When an In atom (neighbours O at 2.10, 2.17, 2.20, 2.23, 2.24 and 2.32 Å; nearest metal Zn at 2.96 Å; 2.81 Å from the defect) at interstitial H (charge +1; as a hydroxyl; nearest metals Zn at 2.4 Å, Zn at 2.5 Å, Ga at 2.6 Å, In at 2.8 Å and Zn at 2.8 Å) in amorphous InGaZnO4 (cooled at 270 K/ps) is calculated with r2SCAN (remark: such values missed their lab check, which had only other elements; a learned potential made the glass; includes a lasting rearrangement of the glass; the sign means little, as η is near 1), the ¹¹⁵In nuclear quadrupole coupling constant (C_Q) is -227 MHz and the quadrupolar asymmetry parameter ηQ is 0.91.